Simulation summary

Task: estimate the ωB97X-D3(BJ) result for the transition state for the gas-phase ligand-exchange reaction TiBr₄ + Al(CH₃)₃ → Ti(CH₃)Br₃ + Al(CH₃)₂Br (elementary reaction 2 of 2 in the spin-singlet route).
Answer: Ti–Br separation for the bond that undergoes scission in the reaction 2.77 Å, MBO(Ti–Br) for the bond broken during the reaction 0.45, Al–C separation for the bond that undergoes scission in the reaction 2.48 Å, MBO(Al–C) for the bond broken during the reaction 0.23, Ti–C distance (bond formed in the reaction) 2.11 Å and Mayer bond order of the new Ti–C bond made by the reaction 1.04

Task: estimate the ωB97M-V//ωB97X-D3(BJ) result for gaseous Rh(Me-amd)(C2H4) (name: (N,N'-dimethylacetamidinato)(ethylene)rhodium).
Answer: Rh 4d component of the MO hosting the attached electron after geometry relaxation of the anion 72 %, Rh 5s component of the MO hosting the attached electron after geometry relaxation of the anion 18 %, C 2p component of the MO hosting the attached electron after geometry relaxation of the anion 8 % and root-mean-square (RMS) radius of the orbital occupied by the extra electron in the geometry-optimized anion 1.4 Å